beta-silicon nitride, C-P pair (C_Si–P_Si), charge -1, atom: P with 4 N at 1.54 to 1.69 Å, part of the defect; r²SCAN; net Bader charge on P in the ground state: 3.47 e
pyrite-type SiP2 in Pa-3, r2SCAN structure; LAK; Sharvin conductance per unit area through the (001) plane: 0.103 ×10¹⁵ S/m²; Sharvin conductance per unit area through the (110) plane: 0.108 ×10¹⁵ S/m²; Sharvin conductance per unit area through the (111) plane: 0.109 ×10¹⁵ S/m²